Calculated properties

Task: estimate the r²SCAN result for InVSe3 (P21/m).
Answer: Pugh's ductility index (B/G) 1.08, longitudinal sound velocity 3.01 km/s, transverse speed of sound 1.94 km/s, Debye-averaged speed of sound 2.13 km/s, Debye temperature (Θ_D) 219 K and κ_L,min 0.46 W/mK

Task: estimate the r²SCAN result for Y3Ga2 (I4/mcm) (remark: metallic, and in good metals electrons carry most of the heat).
Answer: Pugh's ductility index (B/G) 1.48, longitudinal sound velocity 4.79 km/s, transverse speed of sound 2.86 km/s, Debye-averaged speed of sound 3.16 km/s, Debye temperature (Θ_D) 321 K and κ_L,min 0.68 W/mK

Task: estimate the r²SCAN+rVV10 result for BaGeSe3 (C2/m).
Answer: Pugh's ductility index (B/G) 3.04, longitudinal sound velocity 2.95 km/s, transverse speed of sound 1.41 km/s, Debye-averaged speed of sound 1.59 km/s, Debye temperature (Θ_D) 153 K and κ_L,min 0.34 W/mK

Q: What does r²SCAN+U give for Ca2MnHfO6 (P21/c)?
A: The Pugh's ductility index (B/G) is 1.74, the longitudinal sound velocity is 7.42 km/s, the transverse speed of sound is 4.23 km/s, the Debye-averaged speed of sound is 4.70 km/s, the Debye temperature (Θ_D) is 621 K and the κ_L,min is 1.7 W/mK.

Task: estimate the r²SCAN result for Sr8Cr3N8 (C2/m).
Answer: Pugh's ductility index (B/G) 1.79, longitudinal sound velocity 4.99 km/s, transverse speed of sound 2.82 km/s, Debye-averaged speed of sound 3.14 km/s, Debye temperature (Θ_D) 348 K and κ_L,min 0.82 W/mK

Task: estimate the r²SCAN result for WMo6Cr intermetallic (P4/mmm) (remark: metallic, and in good metals electrons carry most of the heat).
Answer: Pugh's ductility index (B/G) 1.99, longitudinal sound velocity 6.18 km/s, transverse speed of sound 3.39 km/s, Debye-averaged speed of sound 3.78 km/s, Debye temperature (Θ_D) 454 K and κ_L,min 1.2 W/mK

Q: What does r²SCAN+rVV10 give for the niobium selenide Nb2Se9 (P-1)?
A: The Pugh's ductility index (B/G) is 1.81, the longitudinal sound velocity is 2.68 km/s, the transverse speed of sound is 1.51 km/s, the Debye-averaged speed of sound is 1.68 km/s, the Debye temperature (Θ_D) is 169 K and the κ_L,min is 0.36 W/mK.

Q: What does r²SCAN+rVV10 give for Sr6IrCu intermetallic (C2/m) (remark: metallic, and in good metals electrons carry most of the heat)?
A: The Pugh's ductility index (B/G) is 1.70, the longitudinal sound velocity is 2.79 km/s, the transverse speed of sound is 1.60 km/s, the Debye-averaged speed of sound is 1.78 km/s, the Debye temperature (Θ_D) is 152 K and the κ_L,min is 0.27 W/mK.

Q: What does r²SCAN give for Ho5Ru19P12 (P-62m) (remark: metallic, and in good metals electrons carry most of the heat)?
A: The Pugh's ductility index (B/G) is 2.39, the longitudinal sound velocity is 6.00 km/s, the transverse speed of sound is 3.11 km/s, the Debye-averaged speed of sound is 3.48 km/s, the Debye temperature (Θ_D) is 423 K and the κ_L,min is 1.1 W/mK.

Q: What does r²SCAN give for the barium bismuth oxide Ba3Bi2O6 (I4/mmm)?
A: The Pugh's ductility index (B/G) is 2.40, the longitudinal sound velocity is 4.09 km/s, the transverse speed of sound is 2.12 km/s, the Debye-averaged speed of sound is 2.37 km/s, the Debye temperature (Θ_D) is 263 K and the κ_L,min is 0.64 W/mK.

Task: estimate the r²SCAN result for the scandium copper germanide ScCuGe (P63mc) (remark: metallic, and in good metals electrons carry most of the heat).
Answer: Pugh's ductility index (B/G) 1.47, longitudinal sound velocity 5.88 km/s, transverse speed of sound 3.51 km/s, Debye-averaged speed of sound 3.89 km/s, Debye temperature (Θ_D) 457 K and κ_L,min 1.1 W/mK

Task: estimate the r²SCAN result for La2RuIr3Ge4 (P-4m2) (remark: metallic, and in good metals electrons carry most of the heat).
Answer: Pugh's ductility index (B/G) 3.12, longitudinal sound velocity 4.51 km/s, transverse speed of sound 2.14 km/s, Debye-averaged speed of sound 2.41 km/s, Debye temperature (Θ_D) 270 K and κ_L,min 0.69 W/mK

Task: estimate the r²SCAN result for the strontium nickel silver arsenide Sr2NiAgAs4 (Amm2) (remark: metallic, and in good metals electrons carry most of the heat).
Answer: Pugh's ductility index (B/G) 2.77, longitudinal sound velocity 4.12 km/s, transverse speed of sound 2.03 km/s, Debye-averaged speed of sound 2.28 km/s, Debye temperature (Θ_D) 243 K and κ_L,min 0.58 W/mK

Q: What does r²SCAN+rVV10 give for C11H14O4 (P21)?
A: The Pugh's ductility index (B/G) is 2.11, the longitudinal sound velocity is 4.36 km/s, the transverse speed of sound is 2.35 km/s, the Debye-averaged speed of sound is 2.63 km/s, the Debye temperature (Θ_D) is 389 K and the κ_L,min is 1.2 W/mK.

Q: What does r²SCAN give for W2MoAl8 intermetallic (C2/m) (remark: metallic, and in good metals electrons carry most of the heat)?
A: The Pugh's ductility index (B/G) is 1.34, the longitudinal sound velocity is 6.81 km/s, the transverse speed of sound is 4.16 km/s, the Debye-averaged speed of sound is 4.60 km/s, the Debye temperature (Θ_D) is 556 K and the κ_L,min is 1.4 W/mK.

Task: estimate the r²SCAN result for Ti5TaCo4 intermetallic (P4/mmm) (remark: metallic, and in good metals electrons carry most of the heat).
Answer: Pugh's ductility index (B/G) 2.01, longitudinal sound velocity 5.86 km/s, transverse speed of sound 3.20 km/s, Debye-averaged speed of sound 3.57 km/s, Debye temperature (Θ_D) 439 K and κ_L,min 1.2 W/mK